Computed values

BuPO3H2 adsorbed on hydroxylated monoclinic ZrO2(-111), with 4.5 bridging OH per nm², coverage 0.75 per nm², reacted: split into C4H10PO3 (on Zr) and H (on O), 1 O-H bond opened by HSE06-D3//r2SCAN+rVV10 (remark: not checked against measurements; other products may be lower) => reactive adsorption energy from the gas (negative if exothermic) -3.09 eV
first transition state in the aqueous oxidation of the Si-Si bond of SiH2(OH)-Si(GeH3)3 (a cluster model of SiGe) by HO2⁻, 3 further explicit waters, etchant at 1 mol/L, multistep oxidation; at this point: Si-O forms by ωB97M-V/SMD//B3LYP-D4 => Si-Si Wiberg bond order (bond to the leaving group) 0.91, intrinsic atomic orbital charge on the central Si 0.92 e, intrinsic atomic orbital charge on the leaving Si -0.08 e, Si-O Wiberg bond order (forming bond) 0.22